| compound | symmetry | system | method | remark | result |
|---|---|---|---|---|---|
| PbTiI6 | P-1, triclinic | - | r2SCAN | - | ε_∞ (r2SCAN) 7.98 |
| C11b Zr2Pd | - | - | r2SCAN | - | E_f -0.49 eV atom⁻¹ |
| CsTiTe2(10-14) surface | R-3m, rhombohedral | - | r2SCAN+rVV10 | - | surface formation energy 0.26 J/m^2 |
| CsNb3O6 | R-3 | (0001) surface | r2SCAN | may be polar | surface formation energy 0.63 J/m^2 |
| Ir2PbSn3Ge2 | P21, monoclinic | - | r2SCAN | - | E_f -0.11 eV atom⁻¹ |
| Ho2Pt(312) surface | I4/mcm, tetragonal | - | r2SCAN | - | E_vac − E_F 2.88 eV |
| Fe2Co4IrPt8Al | P4/mmm, tetragonal | - | r2SCAN | - | density 15.94 g/cm3; formation energy with respect to competing phases 64 meV/atom; energy of cohesion 5.56 eV atom⁻¹; total DOS at the Fermi energy 0.41 per eV per atom |
| Cu6MnSb6SiF42 | R-3, rhombohedral | - | r2SCAN | the magnetic order is undecided | maximum local magnetic moment 4.22 μB; saturation magnetisation μ_0M_s 0.07 T; energy change from FM to the most stable non-FM ordering 0.0 meV per magnetic atom |
| NiCu | R-3m, rhombohedral | - | r2SCAN | - | average volume per atom 10.9 Å³/atom |
| AgTcO3 | R-3c | - | r2SCAN | - | average volume per atom 11.3 Å³/atom |
| Mo3Zn2N(310) surface | P4132, cubic | - | r2SCAN | - | E_vac − E_F 4.46 eV |
| Hf2Te11 | C2/m, monoclinic | - | r2SCAN+D4 | - | average volume per atom 33.7 Å³/atom |
| Zr3Pt3Sb4 | I-43d, cubic | compare: mixture | PBEsol against the same mixture | - | PBEsol decomposition energy ΔE_decomp (compound minus competing-phase mixture) 13 meV/atom |
| NaTa9Bi2 | P4/mmm, tetragonal | - | r2SCAN | - | magnetic moment 0.00 μ_B/atom |
| BaBe2As2 | I4/mcm, tetragonal | - | r2SCAN+rVV10 | - | density 4.36 g/cm3; formation energy with respect to competing phases 80 meV/atom; energy of cohesion 3.94 eV atom⁻¹ |
| Bi5Hf2Ta15Nb2O54 | P1 | - | r2SCANh | - | magnetic moment 0.00 μ_B/atom |